Simulation summary

Calculations on tetragonal SrPdAuSi2 [I-4m2] (-1.2% uniaxial strain along [110]) with r²SCAN yield a mean transverse strain of 0.413 %.
With r²SCAN, we obtain for rhombohedral AuSiAs [R3m] (-1.5% uniaxial strain along [11-20]) a mean transverse strain of 0.210 %.
Calculations on trigonal GaAlNP [P3m1] (-1.5% uniaxial strain along [11-20]) with r²SCAN yield a mean transverse strain of 0.352 %.
Calculations on hexagonal BaNiO3 [P63mc] (+1.5% uniaxial strain along [11-20]) with GGA-PBEsol yield a mean transverse strain of -0.320 %.
With r²SCAN, we obtain for chalcopyrite-type CuPN2 (-1.2% uniaxial strain along [001]) a mean transverse strain of 0.471 %.
With r²SCAN, we obtain for tetragonal CaGeN [P4/nmm] (+3% uniaxial strain along [001]) a mean transverse strain of -0.551 %.
With HSE, we obtain for rhombohedral Ga2Al5As2Sb5 [R3m] (-1.2% uniaxial strain along [0001]) a mean transverse strain of 0.246 %.
Calculations on trigonal Rh3Zn2Sb [P-3m1] (+1% uniaxial strain along [11-20]) with r²SCAN yield a mean transverse strain of -0.348 %.
With r²SCAN, we obtain for hexagonal RuNi2Cu [P-6m2] (-2.25% uniaxial strain along [1-100]) a mean transverse strain of 0.765 %.
Calculations on BP [P-6m2] (-2% uniaxial strain along [1-100]) with r2SCAN+rVV10 yield a mean transverse strain of 0.245 %.
Calculations on tetragonal TaP [I41md] (-1.2% uniaxial strain along [001]) with r²SCAN yield a mean transverse strain of 0.312 %.
Calculations on trigonal SnGe6C [P3m1] (+0.75% uniaxial strain along [0001]) with r²SCAN yield a mean transverse strain of -0.126 %.
Calculations on tetragonal In2Al2SbAs3 [P-4m2] (-1.5% uniaxial strain along [001]) with HSE yield a mean transverse strain of 0.506 %.
Calculations on rhombohedral Y2Sc2AlN5 [R3m] (+2% uniaxial strain along [1-100]) with HSE yield a mean transverse strain of -0.478 %.
Calculations on trigonal Cd3HgS2Te2 [P3m1] (-1% uniaxial strain along [0001]) with r²SCAN yield a mean transverse strain of 0.313 %.
With r²SCAN, we obtain for tetragonal SrCu2O2 [I41/amd] (+2% uniaxial strain along [001]) a mean transverse strain of -0.944 %.
Calculations on zircon-type LuPO4 [I41/amd] (+1.5% uniaxial strain along [001]) with r²SCAN yield a mean transverse strain of -0.477 %.
Calculations on L10 CoPt (-2.4% uniaxial strain along [110]) with r²SCAN yield a mean transverse strain of 1.582 %.
With r²SCAN, we obtain for hexagonal TaNi5 [P-62m] (-1.5% uniaxial strain along [0001]) a mean transverse strain of 0.458 %.
With HSE, we obtain for trigonal SiC [P3m1] (-3% uniaxial strain along [11-20]) a mean transverse strain of 0.425 %.
With HSE, we obtain for rhombohedral Y6WO12 [R-3] (+1.2% uniaxial strain along [0001]) a mean transverse strain of -0.316 %.
Calculations on rhombohedral LiAuH2 [R-3m] (+1.5% uniaxial strain along [0001]) with r²SCAN yield a mean transverse strain of -0.368 %.
Calculations on trigonal GeSiC [P3m1] (-2% uniaxial strain along [0001]) with r²SCAN yield a mean transverse strain of 0.739 %.
With r²SCAN, we obtain for rhombohedral BaSiO3 [R-3m] (-4.5% uniaxial strain along [1-100]) a mean transverse strain of 1.088 %.
Calculations on trigonal Ga2Al2N3P [P3m1] (+0.8% uniaxial strain along [1-100]) with GGA-PBEsol yield a mean transverse strain of -0.211 %.
With r²SCAN, we obtain for tetragonal Mg3BN3 [P4/mmm] (+2.4% uniaxial strain along [001]) a mean transverse strain of -0.386 %.
Calculations on rhombohedral NaLi2MoF6 [R-3] (-1.5% uniaxial strain along [0001]) with HSE yield a mean transverse strain of 0.500 %.
With HSE, we obtain for tetragonal K2TlVSe4 [I-42m] (+2% uniaxial strain along [001]) a mean transverse strain of -0.278 %.
With HSE, we obtain for Sc2AlN3 [I4/mmm] (+0.75% uniaxial strain along [001]) a mean transverse strain of -0.194 %.
With r²SCAN, we obtain for InGa3PAs3 [R3m] (+3% uniaxial strain along [1-100]) a mean transverse strain of -0.649 %.
Calculations on trigonal Mg2Zn2S3Se [P3m1] (+2% uniaxial strain along [11-20]) with r²SCAN yield a mean transverse strain of -0.649 %.
Calculations on trigonal MgHg2Zn3Te6 [P3m1] (-1.2% uniaxial strain along [0001]) with HSE yield a mean transverse strain of 0.315 %.